Calculated properties

CoNiO6Sr2 (#164); r²SCAN+U; net magnetization: 0.00 μ_B/atom
PPd8Sb (#81); r2SCAN; calculated bandgap energy: 0.00 eV